Ga2MgTe3Se (space group P1, #1); rev-vdW-DF2 (remark: doubtful: it includes the strain energy of another functional's geometry); formation energy referenced to the I-4 phases of MgGa2Te4 and MgGa2Se4 7.827 meV per atom